{"compound": "LaCu4Pd", "space_group": "F-43m", "method": "hybrid DFT (HSE06)", "density of states within about 0.2 eV of the Fermi energy [states/eV per atom]": 0.515, "arithmetic mean of the Voigt and Reuss shear moduli [GPa]": 35.19, "Young's modulus E in the Hill approximation [GPa]": 94.53, "second-order elastic constant C11 [GPa]": 152.0, "second-order elastic constant C12 [GPa]": 74.55, "second-order elastic constant C44 [GPa]": 33.01}
{"compound": "YHfAs", "space_group": "P4/nmm", "method": "DFT (r2SCAN)", "density of states within about 0.2 eV of the Fermi energy [states/eV per atom]": 0.717, "orientationally averaged unscreened plasma frequency [eV]": 3.498, "basal-plane Drude plasma energy ħω_p [eV]": 4.010, "intraband plasma energy for polarisation parallel to the c axis [eV]": 2.132, "product of resistivity and electron mean free path, averaged over directions [10⁻¹⁶ Ω m²]": 15.75, "product of resistivity and electron mean free path in the ab plane [10⁻¹⁶ Ω m²]": 12.08}
{"compound": "ZrPt2SSe5", "space_group": "P3m1", "system": "+2.25% uniaxial strain along [0001]", "method": "GFN1-xTB (tight binding)", "remark": "doubtful: it relaxed to a cell whose proportions differ from the given one's by over 8%", "density of states within about 0.2 eV of the Fermi energy [states/eV per atom]": 0.690, "strain energy per atom [meV/atom]": 1.564, "uniaxial stress (+ tensile, − compressive) [GPa]": 1.266}
{"compound": "BaSrGa2Ge2", "space_group": "P4mm", "method": "HISS", "density of states within about 0.2 eV of the Fermi energy [states/eV per atom]": 0.264}
{"compound": "MgPb2Fe2S5", "space_group": "R3m", "method": "optB86b-vdW", "density of states within about 0.2 eV of the Fermi energy [states/eV per atom]": 0.770, "spin polarisation in the vicinity of the Fermi level [%]": -72.04, "maximum local spin moment [μ_B]": 3.300}
{"compound": "WAlO4", "space_group": "Cmmm", "system": "+1% biaxial strain in the (001) plane", "method": "hybrid DFT (HSE06)", "density of states within about 0.2 eV of the Fermi energy [states/eV per atom]": 0.056, "strain energy per atom [meV/atom]": 3.266, "mean in-plane normal stress in the tension-positive convention [GPa]": 5.273}
{"compound": "CoB2", "space_group": "P6_3/mmc", "system": "on the lattice of RuB2", "method": "rVV10", "density of states within about 0.2 eV of the Fermi energy [states/eV per atom]": 0.799}
{"compound": "Y2Cu3In", "space_group": "Cm", "method": "AM05", "density of states within about 0.2 eV of the Fermi energy [states/eV per atom]": 0.614}
{"compound": "MgTaRh2", "space_group": "Fm-3m", "method": "WC", "density of states within about 0.2 eV of the Fermi energy [states/eV per atom]": 0.767, "Fermi-surface average of vF [10⁵ m/s]": 3.083}
{"compound": "In2Ga2N3As", "space_group": "Pmm2", "system": "+1.2% biaxial strain in the (010) plane", "method": "r2SCAN-L", "density of states within about 0.2 eV of the Fermi energy [states/eV per atom]": 0.101}
{"compound": "MnRh2Al3", "space_group": "P4/mmm", "method": "hybrid DFT (HSE06)", "density of states within about 0.2 eV of the Fermi energy [states/eV per atom]": 0.218, "spin polarisation in the vicinity of the Fermi level [%]": -29.10, "arithmetic mean of the Voigt and Reuss shear moduli [GPa]": 95.20, "Young's modulus E in the Hill approximation [GPa]": 233.7, "second-order elastic constant C11 [GPa]": 286.3, "second-order elastic constant C12 [GPa]": 68.16}
{"compound": "LaYAl2", "space_group": "Amm2", "system": "on the lattice of LaYGa2", "method": "optPBE-vdW", "density of states within about 0.2 eV of the Fermi energy [states/eV per atom]": 0.948, "Fermi-surface average of vF [10⁵ m/s]": 2.227}
{"compound": "HfZn5", "space_group": "Cmmm", "method": "DFT (PBEsol)", "density of states within about 0.2 eV of the Fermi energy [states/eV per atom]": 0.342}
{"compound": "HfCuGe", "space_group": "P4/nmm", "method": "optB88-vdW", "density of states within about 0.2 eV of the Fermi energy [states/eV per atom]": 0.334}
{"compound": "Ti2ZnN MAX phase", "method": "SG4", "density of states within about 0.2 eV of the Fermi energy [states/eV per atom]": 0.538}
{"compound": "Ti2ZrVGe2", "space_group": "P-4m2", "system": "-1% biaxial strain in the (001) plane", "method": "r2SCAN+rVV10", "density of states within about 0.2 eV of the Fermi energy [states/eV per atom]": 0.832}
{"compound": "Au2CuSbSe4", "space_group": "I-42m", "system": "at 2 GPa", "method": "TM", "density of states within about 0.2 eV of the Fermi energy [states/eV per atom]": 0.430}
{"compound": "FeGa2Te4", "space_group": "P-42m", "method": "SCAN+rVV10", "remark": "not the ground state", "density of states within about 0.2 eV of the Fermi energy [states/eV per atom]": 0.051, "spin polarisation in the vicinity of the Fermi level [%]": 50.78, "maximum local spin moment [μ_B]": 3.313}
{"compound": "gamma-TiCu", "space_group": "P4/nmm", "system": "-1.2% biaxial strain in the (100) plane", "method": "DFT (r2SCAN)", "density of states within about 0.2 eV of the Fermi energy [states/eV per atom]": 0.570, "Fermi-surface average of vF [10⁵ m/s]": 3.950, "strain energy per atom [meV/atom]": 2.386, "mean in-plane normal stress in the tension-positive convention [GPa]": -2.353}
{"compound": "TaAgPtPd", "space_group": "I-4m2", "method": "DFT (PBEsol)", "density of states within about 0.2 eV of the Fermi energy [states/eV per atom]": 0.835, "Fermi-surface average of vF [10⁵ m/s]": 2.618, "arithmetic mean of the Voigt and Reuss shear moduli [GPa]": 70.03, "Young's modulus E in the Hill approximation [GPa]": 190.7, "second-order elastic constant C11 [GPa]": 285.4, "second-order elastic constant C12 [GPa]": 208.7}
{"compound": "NbVW2", "space_group": "Fm-3m", "method": "hybrid DFT (HSE06)", "density of states within about 0.2 eV of the Fermi energy [states/eV per atom]": 0.670, "Fermi-surface average of vF [10⁵ m/s]": 6.685}
{"compound": "ZrSi2Ge", "space_group": "I4/mmm", "method": "r2SCAN+rVV10", "density of states within about 0.2 eV of the Fermi energy [states/eV per atom]": 0.485, "Fermi-surface average of vF [10⁵ m/s]": 6.303}
{"compound": "TiCuGe", "space_group": "P4/nmm", "system": "on the lattice of ZrCuGe", "method": "OFR2", "density of states within about 0.2 eV of the Fermi energy [states/eV per atom]": 0.600}
{"compound": "NbCo4Al5", "space_group": "P4/mmm", "method": "DFT-LDA", "density of states within about 0.2 eV of the Fermi energy [states/eV per atom]": 0.534}